{"formula": "isolated neutral Ru–Ag diatomic system", "case": "most stable electronic state found within the spin-unrestricted approach", "xc": "scalar-relativistic r2SCAN", "⟨S²⟩(R = 1.4 Å)": 3.76, "⟨S²⟩(R = 1.5 Å)": 3.76, "⟨S²⟩(R = 1.6 Å)": 3.76, "⟨S²⟩(R = 1.8 Å)": 3.79, "⟨S²⟩(R = 2 Å)": 3.80, "⟨S²⟩(R = 2.2 Å)": 3.80}
{"formula": "isolated neutral Fe–Ga diatomic system", "case": "most stable electronic state found within the spin-unrestricted approach", "xc": "scalar-relativistic r2SCAN", "⟨S²⟩(R = 0.25 Å)": 0.76, "⟨S²⟩(R = 0.3 Å)": 0.75, "⟨S²⟩(R = 0.35 Å)": 0.75, "⟨S²⟩(R = 0.4 Å)": 0.76, "⟨S²⟩(R = 0.45 Å)": 0.76, "⟨S²⟩(R = 0.5 Å)": 0.76}
{"formula": "an isolated pair of neutral Si and Co atoms", "case": "lowest electronic state found, spin-unrestricted", "xc": "scalar-relativistic r2SCAN", "⟨S²⟩(R = 1.1 Å)": 0.75, "⟨S²⟩(R = 1.2 Å)": 0.76, "⟨S²⟩(R = 1.3 Å)": 0.76, "⟨S²⟩(R = 1.4 Å)": 0.76, "⟨S²⟩(R = 1.5 Å)": 0.79, "⟨S²⟩(R = 1.6 Å)": 0.83}
{"formula": "isolated neutral Ti–Xe diatomic system", "case": "most stable electronic state found within the spin-unrestricted approach", "xc": "scalar-relativistic r2SCAN", "⟨S²⟩(R = 0.25 Å)": 2.01, "⟨S²⟩(R = 0.3 Å)": 1.00, "⟨S²⟩(R = 0.35 Å)": 1.48, "⟨S²⟩(R = 0.4 Å)": 2.00, "⟨S²⟩(R = 0.45 Å)": 2.01, "⟨S²⟩(R = 0.5 Å)": 2.01}
{"formula": "an isolated pair of neutral H and Nb atoms", "case": "lowest electronic state found, spin-unrestricted", "xc": "scalar-relativistic r2SCAN", "⟨S²⟩(R = 1.2 Å)": 6.00, "⟨S²⟩(R = 1.3 Å)": 6.01, "⟨S²⟩(R = 1.4 Å)": 6.01}
{"formula": "isolated neutral V–Tc diatomic system", "case": "most stable electronic state found within the spin-unrestricted approach", "xc": "scalar-relativistic r2SCAN", "⟨S²⟩(R = 0.6 Å)": 2.01, "⟨S²⟩(R = 0.7 Å)": 0.00, "⟨S²⟩(R = 0.8 Å)": 0.00, "⟨S²⟩(R = 0.9 Å)": 0.00, "⟨S²⟩(R = 1 Å)": 0.00, "⟨S²⟩(R = 1.1 Å)": 0.00}
{"formula": "isolated neutral Zn–Y diatomic system", "case": "most stable electronic state found within the spin-unrestricted approach", "xc": "scalar-relativistic r2SCAN", "⟨S²⟩(R = 1.2 Å)": 3.77, "⟨S²⟩(R = 1.3 Å)": 3.76, "⟨S²⟩(R = 1.4 Å)": 3.76, "⟨S²⟩(R = 1.5 Å)": 3.76, "⟨S²⟩(R = 1.6 Å)": 3.76, "⟨S²⟩(R = 1.8 Å)": 3.76}
{"formula": "isolated neutral Li–Rh diatomic system", "case": "most stable electronic state found within the spin-unrestricted approach", "xc": "scalar-relativistic r2SCAN", "⟨S²⟩(R = 0.35 Å)": 0.00, "⟨S²⟩(R = 0.4 Å)": 0.00, "⟨S²⟩(R = 0.45 Å)": 0.00, "⟨S²⟩(R = 0.5 Å)": 0.00, "⟨S²⟩(R = 0.6 Å)": 0.00, "⟨S²⟩(R = 0.7 Å)": 0.00}
{"formula": "isolated neutral Ni–Zr diatomic system", "case": "most stable electronic state found within the spin-unrestricted approach", "xc": "scalar-relativistic r2SCAN", "⟨S²⟩(R = 0.25 Å)": 0.00, "⟨S²⟩(R = 0.3 Å)": 0.00, "⟨S²⟩(R = 0.35 Å)": 0.00, "⟨S²⟩(R = 0.4 Å)": 0.00, "⟨S²⟩(R = 0.45 Å)": 0.00, "⟨S²⟩(R = 0.5 Å)": 0.00}
{"formula": "isolated neutral C–Sb diatomic system", "case": "most stable electronic state found within the spin-unrestricted approach", "xc": "scalar-relativistic r2SCAN", "⟨S²⟩(R = 1.8 Å)": 0.91}
{"formula": "isolated neutral He–Ba diatomic system", "case": "most stable electronic state found within the spin-unrestricted approach", "xc": "scalar-relativistic r2SCAN", "⟨S²⟩(R = 2.4 Å)": 0.00, "⟨S²⟩(R = 2.6 Å)": 0.00, "⟨S²⟩(R = 2.8 Å)": 0.00, "⟨S²⟩(R = 3 Å)": 0.00, "⟨S²⟩(R = 3.25 Å)": 0.10, "⟨S²⟩(R = 3.5 Å)": 0.20}
{"formula": "isolated neutral N–Se diatomic system", "case": "most stable electronic state found within the spin-unrestricted approach", "xc": "scalar-relativistic r2SCAN", "⟨S²⟩(R = 1.5 Å)": 0.76}
{"formula": "isolated neutral Li–Be diatomic system", "case": "most stable electronic state found within the spin-unrestricted approach", "xc": "scalar-relativistic r2SCAN", "⟨S²⟩(R = 1.2 Å)": 3.75, "⟨S²⟩(R = 1.3 Å)": 0.81, "⟨S²⟩(R = 1.4 Å)": 0.80, "⟨S²⟩(R = 1.5 Å)": 0.79, "⟨S²⟩(R = 1.6 Å)": 0.78, "⟨S²⟩(R = 1.8 Å)": 0.77}
{"formula": "isolated neutral Pd–In diatomic system", "case": "most stable electronic state found within the spin-unrestricted approach", "xc": "scalar-relativistic r2SCAN", "⟨S²⟩(R = 1.4 Å)": 0.76, "⟨S²⟩(R = 1.5 Å)": 0.76, "⟨S²⟩(R = 1.6 Å)": 0.76, "⟨S²⟩(R = 1.8 Å)": 0.76, "⟨S²⟩(R = 2 Å)": 0.76, "⟨S²⟩(R = 2.2 Å)": 0.76}
{"formula": "isolated neutral Sb–Tl diatomic system", "case": "most stable electronic state found within the spin-unrestricted approach", "xc": "scalar-relativistic r2SCAN", "⟨S²⟩(R = 0.9 Å)": 2.00, "⟨S²⟩(R = 1 Å)": 0.00, "⟨S²⟩(R = 1.1 Å)": 0.00, "⟨S²⟩(R = 1.2 Å)": 0.00, "⟨S²⟩(R = 1.3 Å)": 0.00, "⟨S²⟩(R = 1.4 Å)": 0.00}
{"formula": "isolated neutral Zn–I diatomic system", "case": "most stable electronic state found within the spin-unrestricted approach", "xc": "scalar-relativistic r2SCAN", "⟨S²⟩(R = 1.3 Å)": 0.75, "⟨S²⟩(R = 1.4 Å)": 0.75, "⟨S²⟩(R = 1.5 Å)": 0.75, "⟨S²⟩(R = 1.6 Å)": 0.75, "⟨S²⟩(R = 1.8 Å)": 0.75, "⟨S²⟩(R = 2 Å)": 0.75}
{"formula": "isolated neutral Ca–Ge diatomic system", "case": "most stable electronic state found within the spin-unrestricted approach", "xc": "scalar-relativistic r2SCAN", "⟨S²⟩(R = 1.8 Å)": 0.00, "⟨S²⟩(R = 2 Å)": 2.01, "⟨S²⟩(R = 2.2 Å)": 2.52, "⟨S²⟩(R = 2.4 Å)": 2.50}
{"formula": "isolated neutral Mg–Mo diatomic system", "case": "most stable electronic state found within the spin-unrestricted approach", "xc": "scalar-relativistic r2SCAN", "⟨S²⟩(R = 0.2 Å)": 2.25, "⟨S²⟩(R = 0.25 Å)": 0.00, "⟨S²⟩(R = 0.3 Å)": 0.00, "⟨S²⟩(R = 0.35 Å)": 0.00, "⟨S²⟩(R = 0.4 Å)": 0.00, "⟨S²⟩(R = 0.45 Å)": 2.01}
{"formula": "isolated neutral Sn–Sb diatomic system", "case": "most stable electronic state found within the spin-unrestricted approach", "xc": "scalar-relativistic r2SCAN", "⟨S²⟩(R = 0.8 Å)": 3.76, "⟨S²⟩(R = 0.9 Å)": 0.76, "⟨S²⟩(R = 1 Å)": 0.75, "⟨S²⟩(R = 1.1 Å)": 0.75, "⟨S²⟩(R = 1.2 Å)": 0.75, "⟨S²⟩(R = 1.3 Å)": 0.75}
{"formula": "isolated neutral Rb–Tl diatomic system", "case": "most stable electronic state found within the spin-unrestricted approach", "xc": "scalar-relativistic r2SCAN", "⟨S²⟩(R = 0.35 Å)": 2.01, "⟨S²⟩(R = 0.4 Å)": 6.01, "⟨S²⟩(R = 0.45 Å)": 6.01, "⟨S²⟩(R = 0.5 Å)": 6.01, "⟨S²⟩(R = 0.6 Å)": 6.01, "⟨S²⟩(R = 0.7 Å)": 2.03}
{"formula": "an isolated pair of neutral Li and Ni atoms", "case": "lowest electronic state found, spin-unrestricted", "xc": "scalar-relativistic r2SCAN", "⟨S²⟩(R = 1.3 Å)": 0.76, "⟨S²⟩(R = 1.4 Å)": 0.76, "⟨S²⟩(R = 1.5 Å)": 0.76, "⟨S²⟩(R = 1.6 Å)": 0.77, "⟨S²⟩(R = 1.8 Å)": 0.77}
{"formula": "isolated neutral Al–Nb diatomic system", "case": "most stable electronic state found within the spin-unrestricted approach", "xc": "scalar-relativistic r2SCAN", "⟨S²⟩(R = 0.2 Å)": 0.12, "⟨S²⟩(R = 0.25 Å)": 0.00, "⟨S²⟩(R = 0.3 Å)": 0.00, "⟨S²⟩(R = 0.35 Å)": 0.00, "⟨S²⟩(R = 0.4 Å)": 0.00, "⟨S²⟩(R = 0.45 Å)": 0.00}
{"formula": "isolated neutral Zn–W diatomic system", "case": "most stable electronic state found within the spin-unrestricted approach", "xc": "scalar-relativistic r2SCAN", "⟨S²⟩(R = 1.4 Å)": 6.04, "⟨S²⟩(R = 1.5 Å)": 6.04, "⟨S²⟩(R = 1.6 Å)": 6.05, "⟨S²⟩(R = 1.8 Å)": 12.01, "⟨S²⟩(R = 2 Å)": 12.01, "⟨S²⟩(R = 2.2 Å)": 12.02}
{"formula": "isolated neutral S–Lu diatomic system", "case": "most stable electronic state found within the spin-unrestricted approach", "xc": "scalar-relativistic r2SCAN", "⟨S²⟩(R = 0.6 Å)": 0.75, "⟨S²⟩(R = 0.7 Å)": 0.75, "⟨S²⟩(R = 0.8 Å)": 0.75, "⟨S²⟩(R = 0.9 Å)": 3.76, "⟨S²⟩(R = 1 Å)": 3.76, "⟨S²⟩(R = 1.1 Å)": 3.76}